| compound | space group | case | functional | remark | result |
|---|---|---|---|---|---|
| Sc3Te2S2 | P-1 | P substituting for S, 1 in 10 | r2SCAN+rVV10 | - | N(E) within ~0.4 eV of EF 0.282 states/eV per atom |
| ordered Hf0.5Zr0.5As0.5P0.5 | P63mc | Sb_P, 1 in 8 | rev-vdW-DF2 | - | N(E) within ~0.4 eV of EF 0.304 states/eV per atom |
| MnFe2Ga3 | Cmmm | - | PBEsol | - | N(E) within ~0.4 eV of EF 0.664 states/eV per atom; maximum site-projected spin moment 2.579 μB |
| Sc4Rh2CoPd intermetallic | R-3m | B_i^{0}, 32-atom cell | HSE06 | doubtful: a missing or small moment may come from starting with too little spin, or none | N(E) within ~0.4 eV of EF 0.462 states/eV per atom |
| CaY2Au2AgIn3 | Imm2 | - | PBEsol | - | N(E) within ~0.4 eV of EF 0.443 states/eV per atom |
| barium zinc indium germanide (Ba2Zn4InGe3) | P-4m2 | - | HSE06 | - | N(E) within ~0.4 eV of EF 0.224 states/eV per atom |
| MoRu3Al2 intermetallic | P4/mmm | Zn_Al, 1 in 8 | r2SCAN | - | N(E) within ~0.4 eV of EF 0.633 states/eV per atom |
| CrPd14Te | P4/mmm | neutral Te-on-Pd antisite (site 3 of 5), 32-atom cell | rMS-RPBEl | - | N(E) within ~0.4 eV of EF 1.070 states/eV per atom; spin polarisation of the electronic states near the Fermi level 15.93 %; maximum site-projected spin moment 3.332 μB |
| Mg6GaSn intermetallic | P4/mmm | As_Sn, 1 in 8 | HSE06 | - | N(E) within ~0.4 eV of EF 0.303 states/eV per atom |
| ordered HfS0.75Se0.75Te0.5 | Cm | As_Se (site 2 of 3), 1 in 6 | optB86b-vdW | - | N(E) within ~0.4 eV of EF 0.202 states/eV per atom |
| Sn3TiS2Se6 | Cm | - | LDA | - | N(E) within ~0.4 eV of EF 0.290 states/eV per atom |
| Ba6PdN | R-3 | As substituting for N, 1 in 4 | HSEsol | - | N(E) within ~0.4 eV of EF 0.812 states/eV per atom |
| Sc3ZnAl3Ge2 | P31m | - | HSE12s | - | N(E) within ~0.4 eV of EF 0.363 states/eV per atom |
| Y2IrIn intermetallic | P4/mmm | Y_Ir^{0}, 32-atom cell | HISS | - | N(E) within ~0.4 eV of EF 0.432 states/eV per atom |
| LaIrPd intermetallic | Imma | - | PBEsol | - | N(E) within ~0.4 eV of EF 0.665 states/eV per atom; G_Hill 53.32 GPa; E_Hill 143.8 GPa; Voigt-Reuss-Hill Poisson ratio ν_VRH 0.348; longitudinal acoustic velocity (polycrystalline average) 4.215 km s⁻¹; transverse sound velocity vt of the polycrystalline aggregate 2.033 km s⁻¹ |
| In4N3As | Cm | Ge_In (next to 4 N), 1 in 16 | PBEsol | - | N(E) within ~0.4 eV of EF 0.123 states/eV per atom |
| AlB2-type scandium diboride | - | Zn_Sc, 1 in 8 | PBEsol | - | N(E) within ~0.4 eV of EF 0.263 states/eV per atom |
| NbCo7 intermetallic | Fm-3m | - | PBEsol | - | N(E) within ~0.4 eV of EF 1.216 states/eV per atom; spin polarisation of the electronic states near the Fermi level -37.35 %; maximum site-projected spin moment 1.727 μB |
| hafnium cobalt arsenide (HfCo4As2) | P42/mnm | - | r2SCAN | - | N(E) within ~0.4 eV of EF 0.620 states/eV per atom; spin polarisation of the electronic states near the Fermi level -48.78 %; maximum site-projected spin moment 1.570 μB |
| YScPd intermetallic | Pnma | Co_Pd, 1 in 8 | r2SCAN+rVV10 | - | N(E) within ~0.4 eV of EF 1.030 states/eV per atom |
| Sb2AsS2 | C2/m | - | rVV10 | - | N(E) within ~0.4 eV of EF 0.041 states/eV per atom |
| MnFe2Co2 intermetallic | P3m1 | Ga_Fe (next to 9 Fe and 3 Mn), 6.25% Ga | PBEsol | doubtful | N(E) within ~0.4 eV of EF 1.327 states/eV per atom; spin polarisation of the electronic states near the Fermi level 0.75 %; cell spin magnetic moment 24.63 μB; maximum site-projected spin moment 1.893 μB |
| ZrCoZn4 intermetallic | Pmma | V_Zn^{0} (next to 2 Co), 24-atom cell | PBEsol | - | N(E) within ~0.4 eV of EF 0.595 states/eV per atom |
| Ga4Co4RhIr3Hf4 | P-43m | - | r2SCAN | - | N(E) within ~0.4 eV of EF 0.265 states/eV per atom; spin polarisation of the electronic states near the Fermi level 84.43 %; maximum site-projected spin moment 1.248 μB |
| CaAu2SiGe | Fmm2 | - | LDA | - | N(E) within ~0.4 eV of EF 0.298 states/eV per atom |
| Ag14InSn intermetallic | P4/mmm | O_i^{0}, 32-atom cell | r2SCAN+rVV10 | - | N(E) within ~0.4 eV of EF 0.257 states/eV per atom |
| SrTiIr | P4/nmm | Zr substituting for Ti, 1 in 8 | LDA | - | N(E) within ~0.4 eV of EF 0.909 states/eV per atom |
| NbRh3In2 intermetallic | P4/mmm | - | HSE12s | - | N(E) within ~0.4 eV of EF 0.424 states/eV per atom |
| Fe2Co3Pt4 intermetallic | C2/m | Mn_Fe, 25% Mn | PBEsol | - | N(E) within ~0.4 eV of EF 1.063 states/eV per atom; spin polarisation of the electronic states near the Fermi level -34.19 %; cell spin magnetic moment 24.92 μB; maximum site-projected spin moment 3.243 μB |
| Fe6CoNi | R-3m | neutral Co-on-Fe antisite (next to 8 Fe), 32-atom cell | PBEsol | - | N(E) within ~0.4 eV of EF 0.899 states/eV per atom; spin polarisation of the electronic states near the Fermi level -33.61 %; cell spin magnetic moment 70.46 μB; maximum site-projected spin moment 2.696 μB |
| A15 PdV3 | - | Nb_Pd, 1 in 8 | HISS | - | N(E) within ~0.4 eV of EF 0.548 states/eV per atom |
| Ca5SbP2 | Fmmm | - | r2SCAN | - | N(E) within ~0.4 eV of EF 0.272 states/eV per atom |